First-principles data

## B20 CoSi (P213)
r²SCAN+rVV10 results
magnetization M: 0.00 μB/atom

## PbBi2O4 (P2)
optB86b-vdW results
calculated monolayer E_g,dir − E_g: 0.01 eV
ionisation energy of a free-standing layer: 4.56 eV
vacuum level offset ΔE_vac between the two sides of an isolated layer: 0.00 eV
calculated ΔE_g (free-standing 1L − bulk): 0.07 eV
2D magnetization M_2D of a freestanding layer: 0 μB per nm²

## Sr4GeN4 (C2/c), (13-3) surface
DFT-r2SCAN results
remark: perhaps lowered by a distortion
surface energy per unit area: 0.80 J m⁻²

## ZrIn2(1 1 4) surface (I41/amd)
DFT-r2SCAN results
surface energy per unit area: 1.08 J m⁻²